Within DFT (r2SCAN), Sb substituting for Ta in a sheet of tantalum(IV) sulfide (TaS2) (1 out of 12) is found to have a density of states N(E) averaged over approximately E_F ± 0.4 eV of 0.392 states/eV per atom. A neutral Mo-on-Ta antisite in TaMoSe4 (space group P-6m2) (under -0.75% of biaxial strain in the (0001) plane, 24-atom cell) was studied in PBE+D3(BJ), where its average outward displacement of the defect's nearest neighbors equals -0.029 Å and its greatest distance moved by any host atom equals 0.031 Å. Within PET-OMat-S+D3(BJ) (machine-learned potential), Te7Se5 (space group P1) is found to have an enthalpy of formation of 0.00 eV atom⁻¹. Ge5Si9 (space group Cm) was studied in DFT (PBE), where its lattice constant a equals 6.815 Å, its lattice parameter b equals 3.935 Å and its lattice parameter c equals 22.59 Å. A nanosheet of W2MoS6 (space group Cm) (2 ML) was studied in PBE+D3(BJ) (remark: doubtful), where its conduction band minimum below the vacuum level equals 4.03 eV. Sb substituting for Se (site 1 of 3) in Al2Se3 (space group Cc) (16.7% Sb) was studied in r2SCAN+rVV10, where its largest local spin magnetic moment μ_spin equals 0.320 μB. Within DFT (PBEsol), delafossite CuLaO2 (11-20) (space group R-3m) (slab thickness = 9.5 Å) is found to have a surface energy σ of 0.79 J m⁻². Within DFT (PBEsol), the (001) surface plane of sodium thallide (NaTl) (space group Fd-3m) (slab thickness = 5.6 Å) is found to have a work function Φ of 2.89 eV.